rev-vdW-DF2 gives atomic fluorine adsorbed on the Al–Rh-terminated (110) surface of RhAl (the most weakly bound atom of an adsorbed layer of 10.6 F atoms/nm² (8 per cell), with the others left on the surface, most stable site) (remark: the layer reconstructs the surface, and other reconstructions may be lower; metastable, as a structure with another adatom moved lies lower) a lowest of the three vibrational frequencies of F (host atoms fixed) of 114 cm-1, a F vibrational frequency (second highest of three modes, frozen lattice) of 205 cm-1 and a highest of the three F normal-mode frequencies in a rigid host of 344 cm-1.

rev-vdW-DF2 predicts that atomic fluorine adsorbed on the Si–Ti-terminated (210) surface of TiSi (axes b < c < a, 1.0 F atoms/nm², most stable site) has a lowest of the three vibrational frequencies of F (host atoms fixed) of 99 cm-1, a F vibrational frequency (second highest of three modes, frozen lattice) of 121 cm-1 and a highest of the three F normal-mode frequencies in a rigid host of 556 cm-1.

rev-vdW-DF2 gives atomic fluorine occupying a subsurface interstice of the stepped Mo(321) facet (the most weakly bound atom of an adsorbed layer of 10.8 F atoms/nm² (6 per cell), with the others left on the surface, most stable site 2.15 to 4.3 Å deep) a lowest of the three vibrational frequencies of F (host atoms fixed) of 344 cm-1, a F vibrational frequency (second highest of three modes, frozen lattice) of 516 cm-1 and a highest of the three F normal-mode frequencies in a rigid host of 563 cm-1.